Simulation summary

compound; case; theory; remark; thermodynamic energy threshold E_thr at 0 K [eV]
gas-phase dissociative ionization e⁻ + HfMe2 → HfMe + CH3⁺ + 2 e⁻; -; PBE0-D3(BJ)//ωB97X-D3(BJ); "not checked against measurements; the spin-orbit correction may lower a closed shell slightly too much"; 13.05
gas-phase reaction e + La(CF3)2 → La(CF3)⁻ + CF3 (dissociative attachment, rearranged anion); -; PBE0-D3(BJ)//ωB97X-D3(BJ); "not checked against measurements; the neutral has a lower form"; 0.41
the gas-phase dissociative ionization e⁻ + HfH(vinyl)3 → HfH(vinyl)2 + C2H3⁺ + 2 e⁻; -; r²SCAN-D4//ωB97X-D3(BJ); not checked against measurements; 12.31
gas-phase dissociative electron attachment e⁻ + MoO2(NMe2) → MoO2⁻ + NMe2; -; B2GP-PLYP-D3(BJ)//ωB97X-D3(BJ); not checked against measurements; 2.14
dissociative attachment process e + CoFCl → Cl⁻ + CoF in the gas phase; -; ωB97M-V//ωB97X-D3(BJ); "not checked against measurements; a ground state's spin is unsure; spin-contaminated"; 0.67
fragmentation of a free TeO molecule into Te⁺ + O⁻ by inelastic electron scattering; -; CCSD(T)//ωB97X-D3(BJ); not checked against measurements; 11.14
NH2⁻ formation from SnCl(NH2)3 by gas-phase DEA with loss of neutral SnCl(NH2)2; -; r²SCAN-D4//ωB97X-D3(BJ); not checked against measurements; 2.24
the gas-phase dissociative ionization e⁻ + IrO2Cl2 → IrOCl2⁺ + O + 2 e⁻; -; r²SCAN-D4//ωB97X-D3(BJ); not checked against measurements; 13.11
gas-phase dissociative electron attachment e⁻ + Ru(dmpd) → Ru⁻ + dmpd; dmpd: 2,4-dimethylpentadienyl; PBE0-D3(BJ)//ωB97X-D3(BJ); "not checked against measurements; an atom's spin-orbit lowering may be too small"; 2.11
gas-phase dissociative electron attachment e⁻ + iPrCpH → C7H9 (SMILES C[CH]C1=CC=CC1) + CH3⁻; parent molecule: 1-isopropylcyclopentadiene; ωB97M-V//ωB97X-D3(BJ); not checked against measurements; 2.84
WOCl4⁻ + AsH3 channel of dissociative attachment to WOCl4(AsH3) in the gas phase; -; r²SCAN-D4//ωB97X-D3(BJ); not checked against measurements; -3.09
dissociative electron attachment to gas-phase POCl2 yielding POCl⁻ + Cl; -; CCSD(T)//ωB97X-D3(BJ); not checked against measurements; 0.23
the gas-phase dissociative electron attachment e⁻ + ZrBr3 → ZrBr2⁻ + Br; -; r²SCAN-D4//ωB97X-D3(BJ); "not checked against measurements; a ground state's spin is unsure"; 3.43
the gas-phase dissociative ionization e⁻ + Ir(O)H → IrO + H⁺ + 2 e⁻; -; ωB97M-V//ωB97X-D3(BJ); "not checked against measurements; a ground state's spin is unsure"; 16.42
gas-phase dissociative ionization e⁻ + SiMe(vinyl) → Si(vinyl) + CH3⁺ + 2 e⁻; -; ωB97M-V//ωB97X-D3(BJ); not checked against measurements; 12.95
gas-phase dissociative ionization e⁻ + Si(NH2)(OMe)3 → Si(OMe)3⁺ + NH2 + 2 e⁻; -; ωB97M-V//ωB97X-D3(BJ); not checked against measurements; 10.97